- tetragonal WFeSr₃O₇ (I4mm, #107), +1.8% shear strain between [001] and [110]: GGA-PBE net magnetization 0.32 Bohr magnetons per atom
- thortveitite-type In₂Ge₂O₇: HSE06@PBE calculated lowest direct bandgap 3.768 eV [experiment: band gap 4.43 eV]
- hexagonal Mo₃TiN₄ (P6̄m2, #187), +3% biaxial strain in the (11-20) plane, other dimensions held: r²SCAN average distance from each atom to its closest neighbor 2.169 Å, shortest N–neighbor distance in the first coordination shell 2.143 Å, longest N bond length in the first coordination shell 2.330 Å
- monoclinic Na₂GeO₂ (C2/c, #15): GGA-PBE hole effective mass (harmonic mean over directions) 4.991 m0
- trigonal AlAuTe₂ (P3̄m1, #164): HSE calculated Eg 0.00 eV
- CaMn2SbBi (P3m1): RPBE largest on-site spin moment 3.465 μB
- orthorhombic Al₃SbAs₂ (Imm2, #44): revPBE (remark: doubtful) hole effective mass (harmonic mean over directions) 0.201 m0
- Hg2H (P-3m1): LDA formation enthalpy 0.32 eV/atom
- trigonal BiBe₂Br (P3m1, #156): r²SCAN+D4 electronic density of states near the Fermi level (within about 0.2 eV) 0.098 states/eV per atom
- EuPt4Tl2In2 (P63/mmc): PBE+U volume per atom 22.1 A^3/atom
- ScSi2TaO8 (I-4m2), +1.5% biaxial strain in the (110) plane: MACE-MPA-0 (machine-learned potential) E_strained − E_unstrained 4.964 meV atom⁻¹, ⟨σ∥⟩ (tension positive) 4.856 GPa
- tetragonal VLiCl₄ (I4₁md, #109): GGA-PBEsol (remark: doubtful) electronic density of states near the Fermi level (within about 0.4 eV) 0.515 states/eV per atom, degree of spin polarisation around EF 99.99 %
- monoclinic Al₃Ga₂Sb₅ (C2, #5): LDA volume per atom 28.1 A^3/atom
- tetragonal CuO₄I (I4̄2m, #121), on the lattice of AgO4I: PBE+D3(BJ) (remark: doubtful) average distance from each atom to its closest neighbor 1.916 Å, mean Cu-site bond distance (CN = 4) 2.021 Å
- tetragonal Mn₂Y₂O₃S₃ (P4̄m2, #115): GGA-PBE net magnetization 0.73 Bohr magnetons per atom
- trigonal GaInSb₂ (P3m1, #156): LDA lowest ω_opt(Γ) (< 0 if imaginary) 31.13 cm⁻¹